First-principles data

harmonic transition-state theory on optB88-vdW//rev-vdW-DF2 gives the elementary step Mo(CH3)Cl4* + H* → MoCl4* + CH4* on Mo(321) (remark: the same calculation in rev-vdW-DF2 missed its lab check on barriers; the barrier may be far too high, as the path may not begin at the reactant's lowest pose) a log10 of the forward rate constant in s⁻¹ (200 °C, per site at unit coverages) of -3.2, a log10 of the forward rate constant in s⁻¹ (300 °C, per site at unit coverages) of -0.5, a log10 of the forward rate constant in s⁻¹ (400 °C, per site at unit coverages) of 1.4 and a log10 of the backward rate constant in s⁻¹ (300 °C, per site at unit coverages) of -3.8.